Simulation summary

orthorhombic GeIn2Ir2RhY3 [#38]
functional: r²SCAN
real relative permittivity (n² − k²) at 633 nm: -0.33
imaginary part of the dielectric function at 633 nm: 15

cubic Y2CuGa intermetallic [#225]
functional: r²SCAN
real relative permittivity (n² − k²) at 633 nm: 1.4
imaginary part of the dielectric function at 633 nm: 18

Ca2PtAl [R3m]
functional: r²SCAN+rVV10
real relative permittivity (n² − k²) at 633 nm: -7.2
imaginary part of the dielectric function at 633 nm: 8.0

tetragonal YZr2Rh3 intermetallic [#123]
functional: r²SCAN
real relative permittivity (n² − k²) at 633 nm: -0.73
imaginary part of the dielectric function at 633 nm: 13

tetragonal B2IrLa2N2Ru [#115]
functional: r²SCAN
real relative permittivity (n² − k²) at 633 nm: 2.0
imaginary part of the dielectric function at 633 nm: 11

Zr3IrAl3Si2 [P-62m]
functional: r²SCAN
real relative permittivity (n² − k²) at 633 nm: 4.4
imaginary part of the dielectric function at 633 nm: 28

tetragonal barium calcium boride Ba2CaB18 [#123]
functional: r²SCAN
real relative permittivity (n² − k²) at 633 nm: 12
imaginary part of the dielectric function at 633 nm: 0.95

cubic RhPtZn2 intermetallic [#225]
functional: r²SCAN
real relative permittivity (n² − k²) at 633 nm: -1.7
imaginary part of the dielectric function at 633 nm: 21